{"formula": "Co4ZrHf3", "sg": "R-3m", "xc": "r2SCAN + SOC", "orbital magnetic moment of zirconium with spins along c [μB]": -0.029, "local orbital moment on Zr for spin quantisation along the a axis [μB]": -0.034}